Calculated properties

Within r²SCAN+rVV10, P substituting for S (next to 1 Cr and 2 Sb) in Sb2CrS6 in P-1 (1 in 24) (remark: doubtful: the average over energy may be far from the value at the Fermi level itself, and can even change the other way) is found to have a spin polarisation near the Fermi level of -14.88 %.